Simulation summary

Q: What does PBEsol give for rutile-type ZrO2 (space group P42/mnm, No. 136) (+1% equibiaxial strain in (001))?
A: The out-of-plane strain normal to (001) is -0.629 %.

Task: estimate the PBEsol result for tetragonal Sr3ZrHf2O9 (space group P4/mmm, No. 123) (-3% equibiaxial strain in (001)).
Answer: out-of-plane strain normal to (001) 1.377 %

Task: estimate the PBEsol result for tetragonal Ba2MnCdO4 (space group P4/mmm, No. 123) (-2.4% equibiaxial strain in (001)).
Answer: out-of-plane strain normal to (001) 2.279 %

Task: estimate the PBE result for tetragonal ScPO4 (space group I-4, No. 82) (+2.4% equibiaxial strain in (001)).
Answer: out-of-plane strain normal to (001) -3.929 %

Task: estimate the PBEsol result for tetragonal KCdSb (space group P4/nmm, No. 129) (-1% equibiaxial strain in (001)).
Answer: out-of-plane strain normal to (001) 0.780 %

Q: What does PBE give for tetragonal IrPtAl2 (space group P4/mmm, No. 123) (+2% equibiaxial strain in (001))?
A: The out-of-plane strain normal to (001) is -2.952 %.

Task: estimate the PBE result for tetragonal ordered ZrSn0.5Si0.5O4 (space group I-4m2, No. 119) (-1% equibiaxial strain in (001)).
Answer: out-of-plane strain normal to (001) 0.700 %

Task: estimate the PBE result for LiLaTiO4 (space group P4/nmm) (-0.75% biaxial strain in the (001) plane).
Answer: out-of-plane strain normal to (001) 1.235 %

Task: estimate the r²SCAN result for tetragonal Li2NbSe2 (space group P-4m2, No. 115) (+1.6% equibiaxial strain in (001)).
Answer: out-of-plane strain normal to (001) -1.370 %

Q: What does PBEsol give for tetragonal Co2ZrSi2 (space group I4/mmm, No. 139) (+2% equibiaxial strain in (001))?
A: The out-of-plane strain normal to (001) is -1.573 %.

Q: What does PBEsol give for tetragonal ordered CuGa0.5In0.5Se2 (space group I-4, No. 82) (-1.2% equibiaxial strain in (001))?
A: The out-of-plane strain normal to (001) is 1.518 %.

Task: estimate the r²SCAN result for tetragonal HfTi6N7 (space group I4/mmm, No. 139) (-1% equibiaxial strain in (001)).
Answer: out-of-plane strain normal to (001) 0.463 %

Q: What does r²SCAN give for tetragonal Th2SbN2 (space group I4/mmm, No. 139) (-3% equibiaxial strain in (001))?
A: The out-of-plane strain normal to (001) is 2.407 %.

Task: estimate the PBEsol result for tetragonal BaAg2GeS4 (space group I-42m, No. 121) (+2% equibiaxial strain in (001)).
Answer: out-of-plane strain normal to (001) -2.800 %

Task: estimate the PBEsol result for tetragonal CaGaN (space group P4/nmm, No. 129) (-0.8% equibiaxial strain in (001)).
Answer: out-of-plane strain normal to (001) 0.304 %

Task: estimate the PBEsol result for tetragonal ordered W0.5Mo0.5O3 (space group P4cc, No. 103) (-1% equibiaxial strain in (001)).
Answer: out-of-plane strain normal to (001) 0.384 %

Task: estimate the PBEsol result for α-NaVO2 (+1.5% equibiaxial strain in (001)) (remark: not the ground state).
Answer: out-of-plane strain normal to (001) -1.007 %

Task: estimate the PBE result for tetragonal La2AuZn (space group P4/mmm, No. 123) (+2.4% equibiaxial strain in (001)).
Answer: out-of-plane strain normal to (001) -2.721 %

Task: estimate the PBE result for tetragonal NaCuO (space group I4/mmm, No. 139) (-1.2% equibiaxial strain in (001)) (remark: doubtful).
Answer: out-of-plane strain normal to (001) 0.793 %

Q: What does PBEsol give for tetragonal ordered Hf0.25Zr0.75O2 (space group P-4m2, No. 115) (+1.5% equibiaxial strain in (001))?
A: The out-of-plane strain normal to (001) is -0.579 %.

Task: estimate the PBE result for tetragonal SrNi2As2 (space group I4/mmm, No. 139) (-1.2% equibiaxial strain in (001)).
Answer: out-of-plane strain normal to (001) 1.974 %

Q: What does PBE give for YSc2InN4 (space group I-4m2) (+1% biaxial strain in the (001) plane)?
A: The out-of-plane strain normal to (001) is -0.688 %.

Task: estimate the rev-vdW-DF2 result for FeSe (space group P4/nmm) (-0.5% biaxial strain in the (001) plane) (remark: doubtful).
Answer: out-of-plane strain normal to (001) 0.479 %

Task: estimate the PBEsol result for Ba2SrTi3O9 (space group P4mm) (+1.2% biaxial strain in the (001) plane).
Answer: out-of-plane strain normal to (001) -1.292 %

Q: What does PBEsol give for tetragonal ordered SrHf0.5Ti0.5O3 (space group I4/m, No. 87) (-0.5% equibiaxial strain in (001))?
A: The out-of-plane strain normal to (001) is 0.298 %.

Task: estimate the PBEsol result for tetragonal SrPbTi2O6 (space group P4/mmm, No. 123) (+1.5% equibiaxial strain in (001)).
Answer: out-of-plane strain normal to (001) -0.993 %

Q: What does PBEsol give for tetragonal Ti3Ta2Ru4Cu (space group P4mm, No. 99) (-0.8% equibiaxial strain in (001))?
A: The out-of-plane strain normal to (001) is 0.767 %.

Q: What does PBEsol give for rutile HfO2 (space group P42/mnm, No. 136) (+0.8% equibiaxial strain in (001))?
A: The out-of-plane strain normal to (001) is -0.499 %.

Q: What does PBEsol give for tetragonal CuVOTe (space group P4/nmm, No. 129) (-0.5% equibiaxial strain in (001))?
A: The out-of-plane strain normal to (001) is 0.344 %.

Q: What does PBE give for tetragonal GaAl2As3 (space group I-4m2, No. 119) (-2% equibiaxial strain in (001))?
A: The out-of-plane strain normal to (001) is 1.800 %.

Q: What does r²SCAN give for W2Mo2GeSi7 (space group P4mm) (-2.4% biaxial strain in the (001) plane)?
A: The out-of-plane strain normal to (001) is 0.978 %.

Q: What does PBEsol give for alpha-PbF2 (space group Pnma) (+3.6% biaxial strain in the (001) plane)?
A: The out-of-plane strain normal to (001) is -3.015 %.